{"compound": "amorphous Ga-Zn-O with Ga:Zn = 1:5", "system": "O atom (bonded to 1 Ga and 3 Zn; 3.73 Å from the defect) at interstitial H (charge -1; as a hydroxyl; nearest metals Zn at 2.5 Å, Zn at 2.5 Å, Zn at 3.3 Å, Zn at 3.4 Å and Zn at 3.6 Å)", "method": "r²SCAN", "remark": "not checked against measurements; a learned potential made the glass; it may ionize in a larger cell; metals trap two of the electrons, and in HSE06 such forms are almost never as stable as charge +1; without the cell's charged background, about 0.2 eV higher per unit of positive charge; with the core hole its sign may differ", "initial-state O 1s binding-energy shift (relative to its element's mean in the defect-free film) [eV]": 0.41, "initial-state O 1s binding-energy shift (relative to the same atom without the defect) [eV]": 0.01}
{"compound": "zinc-blende GaAs", "space_group": "F-43m", "system": "As on Ga's site next to Si on Ga's site, charge +1, atom: Si with 4 As at 2.32 to 2.40 Å, part of the defect", "method": "r2SCAN ΔSCF", "remark": "such values missed their lab check; one k-point can split like atoms by about 0.3 eV; the frozen core may make Si's shifts 10 to 20% too large", "core-level Si 2p binding-energy shift (relative to Si on Ga's site at charge +1) [eV]": -0.21, "initial-state part of the Si 2p shift (relative to Si on Ga's site at charge +1) [eV]": -0.18, "final-state (screening) part of the Si 2p shift (relative to Si on Ga's site at charge +1) [eV]": -0.03}
{"compound": "ZrCl4 adsorbed on α-cristobalite SiO2(101) with 4.9 Cl per nm²", "system": "coverage 0.61 per nm², intact", "method": "HSE06-D3//r2SCAN+rVV10", "remark": "not checked against measurements", "adsorption energy (negative if bound) [eV]": -0.52}
{"compound": "*CH3CCH → *CH3CC + *H on the Al/Ru-terminated RuAl(110) facet", "method": "optB88-vdW//rev-vdW-DF2", "remark": "not checked against measurements", "reaction energy (each species adsorbed separately) [eV]": 0.28}
{"compound": "P42/nmc tetragonal HfO2, Ba on 6.25% of cation sites, compensating O vacancies on 3.12% of O sites", "system": "clamped to the polar phase's (001) plane at -2% biaxial strain, in its own lowest orientation, one quasi-random Hf30Ba2O62 cell", "method": "r2SCAN+rVV10", "remark": "the tetragonal cell is distorted, and is tetragonal only on average", "volume per cation site [Å³]": 33.28, "mean in-plane stress (positive if tensile) [GPa]": -6.3}
{"compound": "anatase TiO2(001) hydroxylated to 4.7 terminal OH groups/nm²", "system": "Ti atom (in C8H20N2Ti; bonded to 2 N, and to 2 O of the surface) of the adsorbed product of the step O-H* + O-Ti(NEt2)3* → (O)2Ti(NEt2)2* + HNEt2 (earlier: Ti(NEt2)4 binds at O-H and loses NEt2 as HNEt2), coverage 0.78 per nm²", "method": "r2SCAN ΔSCF on r2SCAN+rVV10 geometries", "remark": "its lab check passed, but had no case like this; the real surface's full reconstruction is left out; the product may have lower forms; less sure for a transition metal in a compound", "core-level Ti 2p3/2 binding-energy shift (relative to the substrate's own line) [eV]": -1.62, "initial-state part of the Ti 2p3/2 shift (relative to the substrate's own line) [eV]": -1.78, "final-state (screening) part of the Ti 2p3/2 shift (relative to the substrate's own line) [eV]": 0.16}
{"compound": "fluorinated wurtzite ZnO(0001), with 5.6 bridging F per nm²", "system": "etch step *ZnF2 + *O + HF(g) + H2O(g) → *ZnF2-F + *O-H + H2O(g), where F is shared with Zn and Zn (HF splitting its H-F bond over ZnF2 and O, with H2O as the proton's relay), 1.08 nm² cell", "method": "ωB97M-V//r2SCAN+rVV10", "remark": "not checked against measurements; a higher saddle may lie on the way; the barrier may be largely the molecule's release from another site; the polar slab has an unscreened field", "activation barrier (from the adsorbed state) [eV]": 1.33, "transition-state energy (relative to the separated reactants) [eV]": -0.65}
{"compound": "ordered Mg0.5Zn0.5O", "space_group": "Pmc21", "system": "Al replacing Zn, an ordered alloy", "method": "DD-RSH-CAM + a hydrogenic model with r2SCAN's band mass", "remark": "the host's gap may be too wide; this method missed its lab check", "transition level above valence band (+1/0) [eV]": 5.65, "transition level below conduction band (+1/0) [eV]": 0.08}